* CsCl-type RhAl: HSE06 hybrid DFT computed electronic band gap 0.00 eV
* Cs4RbCuSb2 in R-3m, uniaxial strain ∥ [1-100]: +2%, transverse dimensions constant: B3LYP computed electronic band gap 1.49 eV
* NiFe in R-3m: HSE06 hybrid DFT computed electronic band gap 0.00 eV
* Zr3TaSe8 in C2/m: HSE06 hybrid DFT computed electronic band gap 0.00 eV